First-principles data

CrMoN2 in P4/mmm, at 6 GPa by HSE06 (remark: doubtful) → calculated electronic band gap 0.00 eV
Hg4ZnSeTe4 in R3m, +1% uniaxial strain along [0001], other dimensions held by LDA → calculated electronic band gap 0.00 eV
Cu2GeTe3 in Imm2, +1% uniaxial strain along [001], other dimensions held by GGA-PBEsol → calculated electronic band gap 0.00 eV
Pb4Se2SnTe3 in Imm2, +4.5% biaxial strain parallel to (010) by r2SCAN50 → calculated electronic band gap 2.76 eV
CuO6V2 in P-1, uniaxial strain ε = -2% along [001] by HISS → calculated electronic band gap 4.36 eV
K3NiO2 in P42/mnm by HSE06 → calculated electronic band gap 2.69 eV
B2 AlIr, +0.75% biaxial strain parallel to (111) by r2SCAN+rVV10 → calculated electronic band gap 0.00 eV
GaNbZn in P63/mmc by GGA-PBEsol → calculated electronic band gap 0.00 eV
As2Ba2CuNi in P-6m2, same cell size and shape as Sr2NiCuAs2 by HSE06 → calculated electronic band gap 0.00 eV
hexagonal diamond Si, [0001]–[1-100] shear strain: +0.75% by HSE06 → calculated electronic band gap 0.95 eV [lab value: unstrained Si (4H, P63/mmc): optical gap 1.2 eV (single crystal)]
Li2ScSe4Y in P2/m by HSE06 → calculated electronic band gap 2.11 eV
BaBi in P63/mmc by GGA-PBEsol → calculated electronic band gap 0.00 eV
wurtzite-stannite Cu2GeS4Zn, uniaxial strain ε = +1.6% along [010] by HSE06 → calculated electronic band gap 1.83 eV [lab value: unstrained Cu2GeS4Zn (orthorhombic, Pmn21): band gap 2.1 eV]
TaSi in Cmmm by LDA → calculated electronic band gap 0.00 eV
cubic Sn3Y by GGA-PBEsol → calculated electronic band gap 0.00 eV
AlHgSbSe in R3m by PBEsol+U → calculated electronic band gap 0.00 eV
orthorhombic-I O2Zr by r2SCANh → calculated electronic band gap 5.15 eV [lab value: O2Zr (phase not stated): band gap 5.6 eV (nominal reported gap)]
Cu2GeHgS3Se in Cm by LDA+U → calculated electronic band gap 0.16 eV
GaIn3SSe2Te in P2/m, [100]–[010] shear strain: +0.75% by M06-SX → calculated electronic band gap 1.33 eV
TaW3S7Te in P3m1, +1.5% uniaxial strain along [11-20] by r2SCAN+D3(BJ) → calculated electronic band gap 0.00 eV
AsGa5N2P2 in C2221 by r²SCAN → calculated electronic band gap 0.94 eV
Mn2Sn2U in I4/mmm by HSE06 (remark: not the ground state) → calculated electronic band gap 0.00 eV
BTe3O3F15 in P63/m, +3% biaxial strain in the (0001) plane, other dimensions held by TPSSh → calculated electronic band gap 5.77 eV
C10H6S2 in P-1 by r2SCAN+D3(BJ) → calculated electronic band gap 2.59 eV
As2BiCa4Mg2Sb in Cm, uniaxial strain ε = +0.5% along [001] by HSE06 → calculated electronic band gap 1.56 eV
Pt2Se5Te3Zr2 in P3m1, -1.2% biaxial strain parallel to (0001) by HSE06+D3(BJ) → calculated electronic band gap 0.00 eV
Br6MoV in R-3 by LDA → calculated electronic band gap 0.00 eV
CoIrSi2V2 in P-4m2 by r²SCAN → calculated electronic band gap 0.48 eV
Zr3Ni4Ge2Si2 in Immm, +2% biaxial strain in the (010) plane by HISS → calculated electronic band gap 0.00 eV
Al2In3N4Sb in R3m, at p = 4.5 GPa by HSE06 → calculated electronic band gap 0.00 eV
BaRh2Sn in P63/mmc by LDA → calculated electronic band gap 0.00 eV
ScCo2Sn in P4/mmm, P4/mmm order with 33% unlike pairs by HSE06 → calculated electronic band gap 0.00 eV